DFT results

| Formula | Space group | System | Theory | Remark | Result |
|---|---|---|---|---|---|
| H-covered Si(111) with one adatom bound to each topmost Si | - | etch step (*Si)SiI3 + HI(g) → *SiH + SiI4(g) (HI breaking the last Si-Si back bond; once the site has reacted with 2 HI), cell area 1.15 nm² | RPBE//r2SCAN+rVV10 | not checked against measurements | adsorption energy E_ads before reaction (negative = exothermic) 0.06 eV; ΔE_r for the most favorable site identified (isolated reactants → isolated products) -2.16 eV |
| hydroxylated monoclinic ZrO2(001), with 7.5 bridging OH per nm² | - | loss peak (mostly the O-H stretch of OH bonded to two Zr) in the infrared difference spectrum (after less before, reacting groups only, field normal to the surface, 20 cm-1 line width) of the step O-H* + HfCl4 → O-HfCl3* + HCl, 1.1 nm² cell | r2SCAN+rVV10 | not checked against measurements; the product may have lower forms | integrated IR intensity of a single line as high as the loss peak, per cell 18 km/mol |
| CH3OH(ad) → CH2OH(ad) + H(ad) on EtCp/Rh(211) (EtCp precoverage 1.7 × 10¹⁴ cm⁻²) | - | supercell area of 1.78 nm² | harmonic transition-state theory on RPBE//rev-vdW-DF2 | any barrier to entering the layer is left out | log10 of the probability of reaction per impinging gas molecule at 300 °C, provided the layer does not block it -9.6 |
| amorphous In-Ga oxide (In:Ga = 2:1) | - | In atom (bonded to 5 O; to 6 O without the defect; 3.51 Å from the defect) at interstitial H (charge -1; as a hydroxyl; nearest metals In at 2.5 Å, In at 2.6 Å, In at 2.7 Å, Ga at 2.8 Å and Ga at 3.1 Å) | DFT-r2SCAN | such values missed their lab check, which had only other elements; a learned potential made the glass; metals trap two of the electrons, and in HSE06 such forms are almost never as stable as charge +1; includes a lasting rearrangement of the glass | ¹¹⁵In NQCC (C_Q) 171 MHz; quadrupolar asymmetry parameter η_Q 0.71 |
| Sc-Mo co-doped m-HfO2 (P21/c), 6.25 cat% Sc and 3.12 cat% Mo | - | fully relaxed, single Hf29Sc2MoO64 SQS | DFT-PBEsol | not checked against measurements | energy relative to the polar o-phase (Pca2_1) -59.5 meV per formula unit |
| single Al adatom on 1.5% biaxially tensile-strained Cu(110) | - | - | transition-state theory on r2SCAN+rVV10 | not checked against measurements; the prefactor is assumed, and may be tenfold off | rate constant k_ex(25 °C) per path for exchange with a surface atom 5.9e+08 s⁻¹; rate constant k_ex(100 °C) per path for exchange with a surface atom 3.4e+09 s⁻¹; rate constant k_ex(250 °C) per path for exchange with a surface atom 2.4e+10 s⁻¹; rate constant k_ex(400 °C) per path for exchange with a surface atom 7.3e+10 s⁻¹ |
| GaN with SiO2 films on its polar faces | - | Si atom (bonded to 3 O at 1.54 to 1.57 Å; 2.4 Å from the defect's centre; 2.3 Å into the amorphous SiO2 from the interface at the Ga face (0001) of GaN) at an O vacancy (charge +2; 0.7 Å into the amorphous SiO2 from the interface at the Ga face (0001) of GaN) in a stack | HSE06 ΔSCF | atoms' shifts narrowly missed their lab check; one small model of the interface; the frozen core made Si's shifts 12% too large in test molecules | E_B(Si 2p, with defect) − E_B(Si 2p, same atom without defect) 2.65 eV |
| AlN | F-43m | substitutional Sn on the Al site at the (111) intrinsic stacking fault, charge state +1, relative to its bulk site on the lower-energy side of the polar fault | PBEsol on rescaled r2SCAN geometries (VASP) | not checked against measurements; uncertain by about 0.02 eV from the potential step across the fault | E_seg (hexagonal stacking, 0.3 Å from the fault midplane toward the cation face) 0.370 eV; site energy E_site in hexagonal (ABA) stacking at a distance of 2.2 Å from the central plane of the fault in the anion-face direction 0.499 eV; relative energy of the site with local cubic stacking 2.8 Å from the fault midplane on the cation-face side 0.121 eV |
| reaction Al(C2H5)2(dmap)* → Al(C2H5)(dmap)* + C2H5* on Al-terminated Ni2Al3(10-11) | - | dmap: 1-dimethylamino-2-propoxide | r2SCAN+rVV10//rev-vdW-DF2 | this method puts whole depositions too far uphill | reaction energy with each species adsorbed separately -0.64 eV |
| interstitial O near the interface of amorphous Hf0.5Zr0.5O2 on amorphous SiO2 | - | 5.8 Å into the amorphous Hf0.5Zr0.5O2 from interface 2, bonded to 2 O at charge +2, bonded to 1 Hf + 2 Zr at charge -2 | TASK | one site in one model; shallow levels aren't counted; the defect moves or rebonds away from this site; its depth differs with its charge | q(E_F = E_VBM), a-Hf0.5Zr0.5O2 2 e; defect charge state with the Fermi level at the conduction band edge of amorphous Hf0.5Zr0.5O2 -2 e |
| cubic Sc2O3 | Ia-3 | Mn_Sc, lattice site of multiplicity 8 and Wyckoff letter a, bonded to 6 O, bond lengths averaging 2.12 Å | DD-RSH-CAM | this charge state isn't settled | nearest-neighbour Mn–O distance, charge state -1 2.21 angstrom; distance of the Mn atom from the lattice site, charge -1 0.00 angstrom |
| the gas-phase protolysis MoCl5 + CH3CH2OH → Mo(CH3CH2O)Cl4 + HCl | - | - | ωB97X-D3(BJ) | - | Mo-O distance (new bond, first product) 1.76 angstrom; Mo–O Mayer bond order in the first product (new bond) 1.20; Hirshfeld charge q(Mo) in the first product 0.72 e; length of the newly formed H–Cl bond in the second product 1.28 angstrom; Mayer bond order (MBO) of the newly formed H–Cl bond in the second product 0.99 |
| α-cristobalite SiO2(101) with 4.9 single silanols per nm² | - | band of the Si-O stretch of OH bonded to Hf and Si (mixed with the C-C stretch of CH3 bonded to C; one mode per cell) at the reacting site after the step O-H* + Hf(OiPr)4 → O-Hf(OiPr)3* + iPrOH, 1.6 nm² cell | DFT-PBEsol | not checked against measurements; another conformer than in r2SCAN+rVV10; the product may have lower forms | I_IR per cell (E ⊥ surface) 10 km/mol |
| HfF4 in the amorphous phase | - | top Hf atom (originally bonded to 6 F) carrying 3 OCH3 (the surface has 3 F fewer), 1.39 nm² supercell | r2SCAN+rVV10 | one site of one small amorphous model | Bader charge on Hf 2.74 e; total Bader charge of the ligands -1.79 e; outward displacement of the Hf atom 0.10 angstrom; shortest bond distance from the Hf atom to the surface 2.12 angstrom; remaining surface coordination of the Hf atom, ligands excluded 3 |
| amorphous ternary oxide containing indium and gallium in a mole ratio of 1 to 1 | - | O atom (bonded to 1 In and 2 Ga at 1.84 to 2.20 Å), quenched structure 6, no defects | HSE06 on r2SCAN geometries | such values missed their lab check; a learned potential made the glass | oxygen-17 quadrupolar coupling C_Q -6.19 MHz |
| an N vacancy near the interface of Al2O3 on Al0.25Ga0.75N(0001) | - | 0.9 Å into the Al0.25Ga0.75N from interface 2, the N face, (000-1), of Al0.25Ga0.75N against Al2O3, at a site bonded to 1 Al + 3 Ga | HISS | one site in one model; a metastable level in HSE06; the same calculation in HSE06 missed its lab check | ε(+2/+1) − E_VBM, Al0.25Ga0.75N 1.44 eV |